- Cs$_2$RbRhCl$_6$ (space group Fm-3m, #225): HSE06 calculated direct band gap 3.54 eV, calculated band gap with SOC 3.46 eV
- Fr2KMnF6 (space group I4/mmm): HSE06 calculated direct band gap 3.61 eV, calculated band gap with SOC 3.58 eV
- TlNpH$_2$Br$_8$ (space group P-1, #2): HSE06 calculated direct band gap 1.73 eV
- Np$_2$H$_2$Br$_3$Cl (space group P3m1, #156): r2SCAN+rVV10 calculated direct band gap 1.61 eV, calculated band gap with SOC 1.34 eV